Simulation summary

Task: estimate the PBEsol+D3(BJ) result for tetragonal bismuth oxybromide (biaxially strained by -4.5% in the (001) plane, cell otherwise fixed).
Answer: hole mass (harmonic mean over directions) 0.952 m_e

Q: What does DFT (PBEsol) give for FePt4Ni2Pd (Pm, No. 6)?
A: The formation energy is -0.09 eV/atom.

Q: What does DFT-LDA give for ZnSe (P42/mnm) (+0.75% biaxial strain in the (100) plane)?
A: The mean electron effective mass is 0.10 m_e.
When unstrained ZnSe (zincblende, F-43m) is measured, the electron mass is 0.14 m_e.

Task: estimate the rev-vdW-DF2 result for FeCoSi (P63/mmc, No. 194).
Answer: formation energy -0.36 eV/atom